Simulation summary

We ran DFT (LDA) on substitutional Se on the O site in Ba2ZrSnO6 [Fm-3m, #225] (1 out of 24) (remark: doubtful: it includes the strain energy of another functional's geometry) and found that its substitution energy is 6.10 eV.
When substitutional Sr on the K site in K2HfTaO6 [Fm-3m, #225] (1 out of 8) is calculated with DFT (LDA) (remark: doubtful: it includes the strain energy of another functional's geometry), the substitution energy is -4.68 eV.
When NiCu2Al2 [R3m, #160] is calculated with DFT (r2SCAN), the lattice constant a is 2.684 Å and the lattice constant c is 30.23 Å.
We ran DFT (r2SCAN) on a neutral In vacancy (site 3 of 3) in Ca2RhIn8 [P4/mmm] (33-atom cell) and found that its density of states within about 0.4 eV of the Fermi level is 0.398 states/eV per atom.
We ran DFT (LDA) on substitutional Pd on the Al site in D0c Pt3Al (x_Pd = 25%) and found that its density of states within about 0.4 eV of the Fermi level is 0.902 states/eV per atom.
We ran hybrid DFT (HSE06) on a neutral Pt antisite on the Ir site in IrPt7 [Fm-3m, #225] (iridium-rich, 32 atoms/cell) (remark: doubtful: it includes the strain energy of another functional's geometry) and found that its formation energy is -0.64 eV.
We ran DFT (r2SCAN) on a neutral Pt antisite on the La site in La2Pt4AuSn3 [P-4m2, #115] (relative to the pure elements, supercell of 30 atoms) (remark: doubtful: it includes the strain energy of another functional's geometry) and found that its formation energy is 3.83 eV.
We ran DFT (r2SCAN) on LaAg3Sb2 [P-3m1, #164] and found that its lattice constant a is 4.685 Å, its lattice constant c is 7.551 Å, its density is 8.168 g/cm³, its mean distance to the nearest neighbour is 2.920 Å and its shortest distance between two atoms is 2.834 Å.
When substitutional Mg on the Co site in Heusler NbCo2Al (x_Mg = 12.5%) is calculated with DFT (r2SCAN), the density of states within about 0.4 eV of the Fermi level is 0.214 states/eV per atom, the spin polarisation near the Fermi level is 67.18 %, the net spin moment of the cell is 6.994 μB and the largest spin moment on one atom is 1.366 μB.
When LiBa4B3N6 [Im-3m, #229] is calculated with hybrid DFT (HSE06), the theoretical band gap is 3.27 eV.
When TaTiNb22 [C2/m] is calculated with HSEsol, the theoretical band gap is 0.00 eV.
We ran DFT (r2SCAN) on substitutional Cd on the Ga site in YPdGa2 [Cmcm, #63] (1 out of 16) and found that its density of states within about 0.4 eV of the Fermi level is 0.417 states/eV per atom.